When Al(CH$_3$)$_3$ on γ-TiAl(110), Al-terminated, precovered with Ti (19.0 nm⁻²) (1.37 nm² surface supercell) is calculated with rev-vdW-DF2 (remark: the surface itself rearranges; the layer rearranges into a lower form than its reference), the work function change on adsorption is -0.27 eV and the highest harmonic wavenumber of the adsorbate is 3014 cm-1.
We ran rev-vdW-DF2 on the AlI$_3$ adsorbate on the Al termination of Al$_3$Ti(110) with an existing N(CH$_3$)$_2$ adlayer (3.6 N(CH$_3$)$_2$ nm⁻²) (1.4 nm² surface supercell) (remark: the layer rearranges into a higher form than its reference, and a lower one may exist) and found that its work function change on adsorption is 0.86 eV and its highest harmonic wavenumber of the adsorbate is 272 cm-1.
When MoO$_2$Cl$_2$ on Si-terminated tetragonal MoSi$_2$(112) in the presence of preadsorbed chlorine (4.8 × 10¹⁴ atoms/cm²) (1.24 nm² surface supercell) is calculated with rev-vdW-DF2 (remark: the surface itself rearranges; the layer rearranges into a higher form than its reference, and a lower one may exist), the work function change on adsorption is -0.02 eV.
We ran rev-vdW-DF2 on Ru(Me-amd)2(CO)2 adsorbed on Ru(0001) precovered with 5.0 O per nm² (1.59 nm² cell, Me-amd: N,N'-dimethylacetamidinate) and found that its work function change on adsorption is -1.25 eV.